PBE predicts that the (100) surface plane of AgCuAs₂S₂ [Pmn2₁, no. 31] (thickness t = 7.8 Å) has an ionization energy of 5.07 eV.
WC predicts that the (010) surface plane of Pb₂O₃ [P2₁/c, no. 14] (thickness t = 11.5 Å) has an ionization energy of 5.11 eV.
LAK gives the (112̄0) surface plane of wurtzite AlN [P6₃mc, no. 186] (thickness t = 9.3 Å) an ionization energy of 6.12 eV. As measured, AlN (P63mc) has an ionisation energy of 9.5 eV (air-exposed epitaxial film, unchanged after sputter and anneal, synchrotron ARUPS).
LDA predicts that an isolated sheet of WSTe [R3m, no. 160] (2-layer slab) (remark: doubtful) has an ionization energy of 3.37 eV.